{"compound": "the reaction HCOOH* → CHOH* + O* on Mo(321) precovered with 9.0 CO per nm²", "system": "1.11 nm² cell", "method": "rev-vdW-DF2", "remark": "this method missed its lab check on clean surfaces' barriers; the layer has a lower arrangement that the search missed; the barrier may be too high, as the path starts above the reactants' lowest state; the layer rearranges into a higher form than its reference, and a lower one may exist; the search may have missed a lower arrangement of the layer; any barrier to entering the layer is left out", "transition-state energy relative to the gas-phase reactant [eV]": -0.70}
{"compound": "the reaction Ru(cymene)(tmm)* → Ru(cyclo[C(CH(CH3)2)CHCHC(CH2)CHCH])(tmm)* + H* on Ru(0001) precovered with 5.0 O per nm²", "system": "1.59 nm² cell, cymene: p-cymene, tmm: trimethylenemethane", "method": "rev-vdW-DF2", "remark": "this method missed its lab check on clean surfaces' barriers; any barrier to entering the layer is left out", "transition-state energy relative to the gas-phase reactant [eV]": -1.02}
{"compound": "reaction IrCp(CO)2* → IrCp(CO)* + CO* on Ir(211) precovered with 5.5 H per nm²", "system": "cell cross-section 1.82 nm^2", "method": "r²SCAN+rVV10//rev-vdW-DF2", "remark": "the same calculation in rev-vdW-DF2 missed its lab check on clean surfaces' barriers", "transition-state energy relative to the gas-phase reactant [eV]": -4.16, "transition-state energy relative to that on the clean surface, both referenced to the gas phase [eV]": 1.29}
{"compound": "reaction Rh(acac)(CO)2* → Rh(acac)(CO)* + CO* on Rh(211) precovered with 7.3 CO per nm²", "system": "1.78 nm² cell, acac: acetylacetonate", "method": "RPBE//rev-vdW-DF2", "transition-state energy relative to the gas-phase reactant [eV]": 1.58}